With r2SCAN+D3(BJ), we obtain for CaS<sub>2</sub>C<sub>2</sub>O<sub>6</sub>F<sub>6</sub> (space group R-3, no. 148) (+2.4% biaxial strain in the (0001) plane, other dimensions held) a mean distance to the nearest neighbour of 1.449 Å, a shortest distance from F to its first shell of neighbours of 1.341 Å and a longest distance from F to its first shell of neighbours of 1.341 Å. Calculations on AlGa<sub>4</sub>Fe (space group I4/mcm, no. 140) (+3% uniaxial strain along [110], other dimensions held) with DFT-PBEsol yield a mean distance to the nearest neighbour of 2.506 Å, a shortest distance from Al to its first shell of neighbours of 2.375 Å and a longest distance from Al to its first shell of neighbours of 2.375 Å. Calculations on CuAgO<sub>2</sub> (space group P2<sub>1</sub>/c, no. 14) (+1.8% shear strain between [100] and [010]) with DFT (r2SCAN) yield a mean distance to the nearest neighbour of 1.932 Å, a shortest distance from Cu to its first shell of neighbours of 1.860 Å and a longest distance from Cu to its first shell of neighbours of 1.871 Å. Calculations on HgCuNaSiS<sub>4</sub> (space group I-4, no. 82) (on the lattice of CuAgHgSiS4) with hybrid DFT (HSE06) yield a mean distance to the nearest neighbour of 2.263 Å and a mean distance from the Na site to its 4 nearest neighbours of 2.605 Å. With DFT-PBEsol, we obtain for Al<sub>4</sub>Li<sub>3</sub>RbH<sub>4</sub> (space group Pm, no. 6) (on the lattice of RbLi3Ga4H4) a mean distance to the nearest neighbour of 1.888 Å and a mean distance from the Al site to its first shell of neighbours of 1.713 Å. Calculations on Ca4ZnPb2 (space group R-3m) (on the lattice of Ca4HgPb2) with DFT-PBEsol yield a mean distance to the nearest neighbour of 3.250 Å and a mean distance from the Zn site to its 8 nearest neighbours of 3.261 Å. With DFT-PBEsol, we obtain for Sn<sub>3</sub>Np (space group Pm-3m, no. 221) (+4.5% biaxial strain in the (001) plane, other dimensions held) a mean distance to the nearest neighbour of 3.302 Å, a shortest distance from Np to its first shell of neighbours of 3.302 Å and a longest distance from Np to its first shell of neighbours of 3.374 Å. With DFT (r2SCAN), we obtain for Ti4C5 (space group I4/m) (on the lattice of Ti4N5) a mean distance to the nearest neighbour of 2.056 Å and a mean distance from the C site to its first shell of neighbours of 2.086 Å.